Computed values

the gas-phase reaction Hf(OMe)4 + NH3 → Hf(NH2)(OMe)3 + MeOH was studied in ωB97M-V//PBE0-D3(BJ) (remark: not checked against measurements), where its reaction free energy at 700 K and 1 bar equals 39 kJ/mol.
Within ωB97M-V//PBE0-D3(BJ), the gas-phase reaction InF3(py) → InF3 + pyridine (py: pyridine) (remark: this method missed its lab check) is found to have a reaction free energy at 700 K and 1 bar of 45 kJ/mol.